First-principles data

- TaTi2C2 (No. 15): Ziman's formula (on r2SCAN's electron-phonon coupling, with PBEsol's spin-orbit correction) relative increase in electron-phonon resistivity with temperature at 300 K in r²SCAN (spin-orbit correction included, if any) 0.463 % per K
- Sb2SiO5 (No. 15): HSE06 hybrid DFT lattice thermal conductivity (LTC) along the highest-LTC direction, HSE06-BTE, 300 K 4.73 W/m-K
- ZnAgMg4 (101) (No. 97): r2SCAN meta-GGA surface energy σ 0.90 J/m2
- Ga3MgPr (010) (No. 63): r2SCAN meta-GGA surface energy σ 0.78 J/m2
- BiOS (I4/mmm): r2SCAN+rVV10 net magnetization 0.00 μ_B/atom
- SnMgAg2S4 (No. 111): r2SCAN+rVV10 (remark: without LO-TO splitting) highest Γ-point phonon frequency 351 cm-1
- Pt3Si2 (No. 139): G0W0 from r2SCAN hot-electron lifetime at 2 eV (G0W0) 12.7 fs, single-shot GW inelastic MFP of excited electrons at 2 eV 9.7 nm, single-shot GW inelastic MFP of excited electrons at 5 eV 2.3 nm, G0W0 quasiparticle lifetime of holes 2 eV below the Fermi level 11.8 fs, hot-hole inelastic mean free path λ_h at 2 eV from one-shot GW 4.5 nm
- TlKGeS3 (No. 12): r2SCAN+rVV10 formation energy per atom -0.81 eV/atom
- Bi24V2O41 (P222), (111) surface: r2SCAN meta-GGA surface energy σ 0.53 J/m2
- CuIn5Te8 (P-42m): r2SCAN+rVV10 max. principal κ_L (300 K, BTE, r2SCAN) 2.46 W/m-K
- orthorhombic LaScO3 (Pnma): r2SCAN meta-GGA crystal density 5.78 g/cm³, signed distance to the hull of all other phases (positive above) -63 meV per atom, cohesive energy 7.13 eV/atom [measured: density 5.786 g/cm³ (perovskite, from unit-cell volume)]
- alpha-lithium aluminium oxide, temperature: 300, mass of: Li, mass: 1.0: Boltzmann equation in r2SCAN, with Li's mass set to 1 relative coherence contribution to the lattice thermal conductivity at 300 K (BTE, r2SCAN, one element's mass changed) 0.45 %, r2SCAN BTE 4ph share of heat-carrying phonon scattering at T = 300 K with mass substitution on one element 5.7 %, Λ_50 at 300 K (phonon BTE, r2SCAN, mass of one element changed) 34.2 nm, a-axis lattice thermal conductivity κ_lat at 300 K with mass substitution on one element (r2SCAN, phonon BTE) 64.36 W/m-K, b-axis lattice thermal conductivity at 300 K (BTE, r2SCAN) with the atomic mass of one element changed 64.36 W/m-K, lattice thermal conductivity along the c axis at 300 K (BTE, r2SCAN, one element's mass modified) 24.71 W/m-K